With HSE06 hybrid DFT, we obtain for the (Li_{i}–Y_{Hf}) defect complex in monoclinic hafnium oxide (space group No. 14) (charge +1, spin 1/2, about C1 symmetry, nucleus: O with 2 Hf at 2.01 to 2.09 Å and 1 Y at 2.16 Å, 2.9 Å from the atom with the most spin) (remark: a lower, rearranged state exists) an isotropic part of the ¹⁷O hyperfine tensor of -4.09 MHz, an electron–nuclear dipolar coupling constant T for ¹⁷O (A∥ = A_iso + 2T) of -4.30 MHz, a ¹⁷O quadrupolar coupling constant C_Q of 1.33 MHz, an electric field gradient asymmetry parameter of 0.21, a Voronoi spin population of the atom of 0.024 electrons and a s-orbital spin population in the atom's PAW sphere of 0.001 electrons.

With rev-vdW-DF2//r2SCAN+rVV10, we obtain for the etch step (*O)SiF3 + HCl(g) → *OH + SiClF3(g) (HCl breaking the last Si-O back bond; once the site has reacted with 2 HF) on amorphous SiO2 surface bearing 1.4 free OH groups per square nanometer (Si center with bond distances of 1.56, 1.57 and 1.58 Å to F and 1.59 Å to O before reaction, 1.59 Å bond cleaved, 1.45 nm² simulation cell) (remark: not checked against measurements; one patch of a glass that a learned potential made; one site of one small amorphous model; the surface is metastable, as it has a lower form) a pre-reaction adsorption energy (negative = favorable) of -0.23 eV, a ΔE_rxn with reactants and products at infinite separation of 0.49 eV, a reaction energy E_rxn (separated reactants to separated products, best of the sites sampled) of 0.35 eV, a ΔE_rxn from isolated reactants to adsorbed products (before desorption) of 0.12 eV and an E_des of the gaseous product of 0.37 eV.

With r2SCAN+rVV10, we obtain for the reaction H2O(g) + C2H5* → OH* + C2H6(g) (exchange with a surface group; the molecule's H atom bonds to the surface group's C atom, and the rest of the molecule stays on the surface) at a surface Al atom on otherwise H-covered AlN(0001) (H on three top atoms in four, a neighbouring Al bears H, 1.00 nm² cell) (remark: not checked against measurements; the surface rearranged as it relaxed) an E_act (adsorbed reactants → TS) of 1.04 eV, an E_TS relative to the separated reactants of -1.14 eV and a ΔE‡_rev (adsorbed products → TS) of 1.23 eV.

Calculations on an ordered alloy formed by replacing 1 out of every 16 Ru atoms with Co in ruthenium (Ru) (space group No. 194) (P-6m2 Ru15Co simulation cell, zero net charge) with RPBE (remark: may be of another magnetic state) yield an average lattice constant a (per host unit cell) of 2.724 angstrom and a mean cell parameter c, normalised to the host cell of 4.291 angstrom.

With RPBE-D3(0) on r2SCAN+rVV10 geometries, we obtain for free-standing graphene with a Stone-Wales defect and one Se atom (where the atom lands) (remark: bonds of the sheet break open; new bonds form within the sheet; the atom heals the defect) a total spin moment M_s of 2 μ_B.

Calculations on Co_{Y} in C-type yttrium oxide (charge -2, spin 1, on the Y site with 6 O at a mean 2.28 Å, about C1 symmetry, nucleus: Y with 6 O at 2.23 to 2.34 Å, 3.28 Å from the atom with the most spin) with r2SCAN on HSE06 geometries yield a Voronoi spin population of the atom of -0.029 electrons.

With r2SCAN+rVV10, we obtain for a wurtzite GaN (0001) film sandwiched between short-circuited RuO2-terminated SrRuO3(001) electrodes (8-cation-layer film, cubic perovskite SrRuO3 coherently strained to the film, monodomain) (remark: not checked against measurements; an electrode reconstructed; an interface reacted) an E_⊥ in the film (normal to the film plane, negative if opposing P) of -6.8 MV/cm.

Calculations on a Zn atom (bonded to 4 O; 2.47 Å from the defect) at two interstitial H from a split H2 (charge 0; as one H on metal and a hydroxyl; the metals nearest to either H are Zn at 1.7 Å, In at 2.1 Å, Zn at 2.5 Å, Zn at 2.5 Å and In at 2.7 Å) in a-InGaZnO4 (cooling rate 270 K/ps) with LAK on r2SCAN geometries (remark: such values missed their lab check; a learned potential made the glass) yield a ⁶⁷Zn quadrupolar coupling constant C_Q of -21.0 MHz.